DFT results

crystal & space group & system & functional & remark & excess energy per unit surface area vs. the bulk and free H$_2$ molecules [J/m2] \\
\hline
(11-20) Ge$_3$Sn surface & P3m1 & 6.2 Å film with H-terminated surfaces & r²SCAN & - & 0.321 \\
(001) diamond cubic Si surface & - & 10.9 Å film with H-terminated surfaces & vdW-DF-cx & doubtful: it includes the strain energy of another functional's geometry & 0.599 \\
(10-10) 2H-SiC surface & - & 13.3 Å film with H-terminated surfaces & GGA-PBEsol & - & 0.011 \\
zinc-blende SiGe & F-43m & (110) surface, 4.0 Å film, hydrogen-capped & LDA & doubtful: it includes the strain energy of another functional's geometry & 0.180 \\
hexagonal-diamond Ge & P63/mmc & (0001) surface, 9.9 Å film, hydrogen-capped & PET-OMAD-S (machine-learned potential) & - & 0.269 \\
C & Fd-3m & (110) surface, 3.8 Å film, hydrogen-capped & PBE+D3(BJ) & doubtful: it includes the strain energy of another functional's geometry & -0.615 \\
(100) SnSi$_2$Ge$_3$ surface & I-4m2 & 8.1 Å film with H-terminated surfaces & SevenNet-0 (machine-learned potential) & - & 0.123 \\
(010) SnSi$_2$ surface & Imm2 & 18.4 Å film with H-terminated surfaces & LDA & doubtful: it includes the strain energy of another functional's geometry & 0.265 \\
SnGe & R-3m & (0001) surface, 14.1 Å film, hydrogen-capped & r²SCAN & doubtful: it includes the strain energy of another functional's geometry & 0.448 \\
(11-20) Si$_2$GeSn surface & P3m1 & 8.2 Å film with H-terminated surfaces & GGA-PBEsol & doubtful: it includes the strain energy of another functional's geometry & 0.212 \\